Computed values

compound & symmetry & case & theory & remark & formation energy [eV per atom] & expt. \\
\hline
Ba₂Ru₂N₃F₃ & Fmm2 & - & r2SCAN & doubtful: it includes the strain energy of another functional's geometry & -1.54 & - \\
Cd₃ZnTe₄ & Cm & - & MACE-MPA-0 (machine-learned potential) & - & -0.49 & - \\
marcasite-type cobalt diarsenide & - & - & PET-OMat-S (machine-learned potential) & - & -0.29 & formation enthalpy -0.318 eV/atom (marcasite, 298 K) \\
Hf₃Zr₂S₁₀ & P3̄m1 & - & MACE-MPA-0+D3(BJ) (machine-learned potential) & - & -1.67 & - \\
Ba₃ZrSn₂O₉ & P4/mmm & - & PBEsol & - & -2.71 & - \\
EuSmPt₂Ge₂ & Pmmn & - & PBE+U & - & -0.97 & - \\
HfMo₂Nb₂N₅ & I4mm & - & WC & doubtful: it includes the strain energy of another functional's geometry & -1.00 & - \\
BaNiGeO4 & P212121 & - & PBE+U & - & -2.22 & - \\
Ru₂PtCuAl & I4mm & - & SevenNet-l3i5 (machine-learned potential) & - & -0.29 & - \\
GaSc3SeTe5 & - & sheet & r2SCAN & - & -1.02 & - \\
HfSnSe₄ & P2/m & - & PET-OMAD-S (machine-learned potential) & doubtful: it includes the strain energy of another functional's geometry & -0.79 & - \\
BaSrIn₆ & Fm3̄m & - & r2SCAN & - & -0.36 & - \\